Computed values

PBEsol predicts that zinc cadmium tin oxide (ZnCdSn4O6) (Pm) (at 2.5 GPa) has a theoretical electronic band gap of 0.22 eV.